Computed values

compound; space group; case; theory; remark; result
Li2 S3 Ti1; C2/m; -; an independent-particle absorption spectrum (r²SCAN+D4, shifted to HSE06's gap); by direct transitions alone, 0.36 eV above the indirect gap; E(α = 1 μm⁻¹) 1.95 eV
B2 Mg1 O8 Sn4; P-4; -; r²SCAN with independent particles and HSE06's gap, where absorption reaches 1 per μm; by direct transitions alone, 0.35 eV above the indirect gap; E(α = 1 μm⁻¹) 3.20 eV
Lu1 Te3 Y1; R-3; -; r²SCAN+rVV10 with independent particles and r²SCAN+rVV10's gap, where absorption reaches 1 per μm; by direct transitions alone, 0.26 eV above the indirect gap; E(α = 1 μm⁻¹) 1.68 eV
Ga1 In1 O6 Te1; P312; gap: HSE06, wavelength: 1064, thickness: 500; r²SCAN with independent particles and HSE06's gap, where absorption reaches 1 per μm; by direct transitions alone, 0.18 eV above the indirect gap; E(α = 1 μm⁻¹) 3.00 eV
berndtite (SnS2); P-3m1; -; r²SCAN+rVV10 with independent particles and HSE06's gap, where absorption reaches 1 per μm; by direct transitions alone, 0.45 eV above the indirect gap; E(α = 1 μm⁻¹) 2.77 eV
Na1 Nb1 O2; P63/mmc; -; an independent-particle absorption spectrum (r²SCAN, shifted to HSE06's gap); by direct transitions alone, 0.14 eV above the indirect gap; E(α = 1 μm⁻¹) 2.39 eV
Cs2 Pd3 S4; Fmmm; -; r²SCAN+rVV10 with independent particles and HSE06's gap, where absorption reaches 1 per μm; by direct transitions alone, 0.14 eV above the indirect gap; E(α = 1 μm⁻¹) 2.49 eV
vacancy-ordered double perovskite Cs2SnBr6; Fm-3m; -; an independent-particle absorption spectrum (r²SCAN, shifted to HSE06's gap); -; "E(α = 1 μm⁻¹) 2.92 eV; ε_∞ (IPA) 3.40; variation of the optical absorption onset with polarisation 0.00 eV; theoretical absorption onset relative to the band gap 0.42 eV"
Mo2Sb3BO12; C2/c; -; r²SCAN with independent particles and HSE06's gap, where absorption reaches 1 per μm; by direct transitions alone, 0.09 eV above the indirect gap; E(α = 1 μm⁻¹) 3.58 eV
β-GaS; -; -; r²SCAN+rVV10 with independent particles and HSE06's gap, where absorption reaches 1 per μm; by direct transitions alone, 0.61 eV above the indirect gap; E(α = 1 μm⁻¹) 2.94 eV
LiYSe2; Cm; gap: HSE06, wavelength: 589, thickness: 500; r²SCAN with independent particles and HSE06's gap, where absorption reaches 1 per μm; by direct transitions alone, 1.29 eV above the indirect gap; E(α = 1 μm⁻¹) 2.92 eV
Cl2 O5 W2; Cmm2; -; an independent-particle absorption spectrum (r²SCAN+D4, shifted to HSE06's gap); by direct transitions alone, 0.06 eV above the indirect gap; E(α = 1 μm⁻¹) 2.67 eV